Q: What does N12 give for Al₃As₂Sb in Imm2 (remark: doubtful)?
A: The harmonic mean of the directional hole effective masses is 0.228 m₀.

Task: estimate the r²SCAN+SOC result for ordered Sr₀.₅Ca₀.₅S in R-3m.
Answer: harmonic mean of the directional hole effective masses 0.563 m₀

Task: estimate the mBEEF result for SrSnP2O8 in C2/m (remark: doubtful).
Answer: harmonic mean of the directional hole effective masses 2.097 m₀

Q: What does DFT (PBEsol) give for NbAlSrBaO₆ in F-43m (remark: doubtful)?
A: The harmonic mean of the directional hole effective masses is 1.151 m₀.

Q: What does mTASK give for CaPbCdO2Br2 in Cm (remark: doubtful)?
A: The harmonic mean of the directional hole effective masses is 1.100 m₀.

Task: estimate the DFT (PBEsol) result for YAsV₂O₈ in I-4m2.
Answer: harmonic mean of the directional hole effective masses 1.425 m₀

Q: What does optPBE-vdW give for ZrLiRb₂OF₅ in I4mm (remark: doubtful)?
A: The harmonic mean of the directional hole effective masses is 2.911 m₀.

Q: What does WC give for Al₂Sc₃YN₆ in P2/m (remark: doubtful: the gap is so narrow that the bands may be inverted)?
A: The harmonic mean of the directional hole effective masses is 0.295 m₀.